Simulation summary

* Ga6As5N (space group No. 157): HSE06 hybrid DFT m_e* 0.07 mₑ